| Compound | Symmetry | System | Functional | Remark | Result |
|---|---|---|---|---|---|
| Zr6FeGa2 | P-62m | neutral interstitial N atom, 27-atom cell | LDA | - | near-Fermi-level density of states (DOS, window half-width ≈ 0.4 eV) 0.997 states/eV per atom |
| B20 NiSi | - | - | HSE | - | near-Fermi-level density of states (DOS, window half-width ≈ 0.4 eV) 0.243 states/eV per atom |
| GaAl2N2As | P3m1 | neutral vacancy on the As sublattice (site 1 of 2), 48-atom cell | LDA | - | near-Fermi-level density of states (DOS, window half-width ≈ 0.4 eV) 0.137 states/eV per atom |
| Mg4Au2Zn | R-3m | substitutional Sn impurity at the Zn site, 1 in 7 | r2SCAN+SOC | - | near-Fermi-level density of states (DOS, window half-width ≈ 0.4 eV) 0.289 states/eV per atom |
| SrSiS3 | Pm-3m | - | HSE | - | near-Fermi-level density of states (DOS, window half-width ≈ 0.4 eV) 0.274 states/eV per atom |
| Ti3CS | Cmcm | neutral vacancy on the C sublattice, 30-atom cell | HSE | - | near-Fermi-level density of states (DOS, window half-width ≈ 0.4 eV) 0.332 states/eV per atom |
| β-Nb2C | P-31m | - | mBEEF | - | near-Fermi-level density of states (DOS, window half-width ≈ 0.4 eV) 0.454 states/eV per atom |
| MnPd3Al4 | P4/mmm | substitutional Co impurity at the Mn site, 1 in 4 | r²SCAN | - | near-Fermi-level density of states (DOS, window half-width ≈ 0.4 eV) 0.379 states/eV per atom; spin polarisation of the electronic states near the Fermi level -12.56 %; total spin moment ms of the cell 9.839 μ_B; highest spin moment of any atom 3.263 μ_B |
| TiMo2GaC2 | P63/mmc | neutral antisite Ga on the Ti sublattice, 48-atom cell | GGA-PBEsol | - | near-Fermi-level density of states (DOS, window half-width ≈ 0.4 eV) 0.435 states/eV per atom |
| PuPb2 | I41/amd | neutral Pu self-interstitial, 24-atom cell | GGA-PBEsol | - | near-Fermi-level density of states (DOS, window half-width ≈ 0.4 eV) 2.394 states/eV per atom; spin polarisation of the electronic states near the Fermi level 76.54 %; total spin moment ms of the cell 50.61 μ_B; highest spin moment of any atom 5.284 μ_B |
| MnFe9Co2 | P4/mmm | - | r²SCAN | - | near-Fermi-level density of states (DOS, window half-width ≈ 0.4 eV) 0.752 states/eV per atom; spin polarisation of the electronic states near the Fermi level -20.26 %; highest spin moment of any atom 2.848 μ_B |
| Ti4IrAu | P4/mmm | substitutional Cu impurity at the Ir site, 1 in 4 | HSE | - | near-Fermi-level density of states (DOS, window half-width ≈ 0.4 eV) 0.369 states/eV per atom |
| Mn4CrO8 | C2/m | - | v2-sregTM | not the ground state | near-Fermi-level density of states (DOS, window half-width ≈ 0.4 eV) 0.242 states/eV per atom; spin polarisation of the electronic states near the Fermi level -36.72 %; highest spin moment of any atom 4.323 μ_B |
| HfW4O12 | I4/mmm | - | rev-vdW-DF2 | - | near-Fermi-level density of states (DOS, window half-width ≈ 0.4 eV) 0.290 states/eV per atom |
| Sc2Ga8Al | P4/mmm | neutral vacancy on the Al sublattice, 44-atom cell | MGGAC | - | near-Fermi-level density of states (DOS, window half-width ≈ 0.4 eV) 0.320 states/eV per atom |
| TaNb | Fd-3m | Hf substituting for Nb, 1 in 16 | HSE12s | - | near-Fermi-level density of states (DOS, window half-width ≈ 0.4 eV) 1.205 states/eV per atom |
| BaNi2Ge | P63/mmc | Sn substituting for Ge, 1 in 8 | GGA-PBEsol | - | near-Fermi-level density of states (DOS, window half-width ≈ 0.4 eV) 0.718 states/eV per atom |
| RhPdZnAl | P4mm | - | OFR2 | - | near-Fermi-level density of states (DOS, window half-width ≈ 0.4 eV) 0.318 states/eV per atom |
| Ir2Ni8Zn | C2/m | - | r²SCAN | - | near-Fermi-level density of states (DOS, window half-width ≈ 0.4 eV) 1.438 states/eV per atom |
| Co2Al3Si | Fd-3m | neutral antisite Al on the Si sublattice, 24-atom cell | r²SCAN | - | near-Fermi-level density of states (DOS, window half-width ≈ 0.4 eV) 0.272 states/eV per atom |
| Pb2CuO2F2 | Fmmm | - | HSE | - | near-Fermi-level density of states (DOS, window half-width ≈ 0.4 eV) 0.096 states/eV per atom |
| Ba9SrCa2 | P4/mmm | neutral Sr-on-Ba antisite (site 2 of 4), 24-atom cell | WC | - | near-Fermi-level density of states (DOS, window half-width ≈ 0.4 eV) 1.085 states/eV per atom |
| Pt2CuAl | P4/mmm | Rh substituting for Cu, 1 in 8 | r2SCAN+D3(BJ)+SOC | - | near-Fermi-level density of states (DOS, window half-width ≈ 0.4 eV) 0.319 states/eV per atom |
| CaF2-type NiSi2 | - | substitutional Sc impurity at the Ni site, 1 in 8 | r²SCAN | - | near-Fermi-level density of states (DOS, window half-width ≈ 0.4 eV) 0.303 states/eV per atom |
| ScZrGa4 | Imm2 | substitutional Ta impurity at the Sc site, 25% Ta | N12 | - | near-Fermi-level density of states (DOS, window half-width ≈ 0.4 eV) 0.340 states/eV per atom |
| TiPtPd | Pnma | neutral antisite Ti on the Pd sublattice, 24-atom cell | HISS | - | near-Fermi-level density of states (DOS, window half-width ≈ 0.4 eV) 0.401 states/eV per atom |
| Hf2Ge | I4/mcm | substitutional Ba impurity at the Hf site, 1 in 16 | HISS | - | near-Fermi-level density of states (DOS, window half-width ≈ 0.4 eV) 0.399 states/eV per atom |
| LaIr2SnGe | P4/nmm | - | GAM | - | near-Fermi-level density of states (DOS, window half-width ≈ 0.4 eV) 0.676 states/eV per atom |
| Li3ZnSc8Ni4 | I4/mmm | - | r²SCAN | - | near-Fermi-level density of states (DOS, window half-width ≈ 0.4 eV) 0.736 states/eV per atom; enthalpy of mixing ΔH_mix from the P4/mmm end members LiSc2Ni and ZnSc2Ni 4.212 meV/atom |
| Ca2LaYGa4Si3Ge | Cm | - | r2SCAN+SOC | - | near-Fermi-level density of states (DOS, window half-width ≈ 0.4 eV) 0.336 states/eV per atom |
| Ta10Ge7 | P-31m | substitutional Sn impurity at the Ge site (6-fold site), 1 in 14 | GGA-PBEsol | - | near-Fermi-level density of states (DOS, window half-width ≈ 0.4 eV) 0.494 states/eV per atom |
| AgAu3In8 | P422 | - | HSE03 | doubtful | near-Fermi-level density of states (DOS, window half-width ≈ 0.4 eV) 0.309 states/eV per atom |